DFT results

A defect pair of a vacancy on the P sublattice and the H interstitial in zinc-blende indium phosphide (#216) (charge 0, atom: P with 4 In at 2.57 to 2.60 Å, 4.0 Å from the defect) was studied in HSE06 ΔSCF on r2SCAN geometries (remark: such values missed their lab check, which had only other elements; one k-point can split like atoms by about 0.3 eV), where its P 2p core-level shift relative to the perfect crystal equals 0.13 eV.
Within PBEsol ΔSCF on r2SCAN geometries, a defect pair of a P-for-N substitution and a vacancy on the N sublattice in wurtzite gallium nitride (charge -1, atom: P with 4 Ga at 2.22 to 2.29 Å, part of the defect) (remark: such values missed their lab check, which had only other elements) is found to have a P 2p core-level binding energy shift relative to substitutional P on the Ga site in charge state +2 of -5.95 eV.
A defect pair of a N substitutional and a P substitutional in diamond-cubic germanium (at the measured lattice, charge 0, atom: P with 3 Ge at 2.36 Å, part of the defect) was studied in PBEsol ΔSCF on r2SCAN geometries (remark: such values missed their lab check, which had only other elements; one k-point can split like atoms by about 0.3 eV; less sure, as charge may have moved towards the hole), where its P 2p core-level binding energy shift relative to substitutional P on the Ge site in charge state +1 equals -1.10 eV.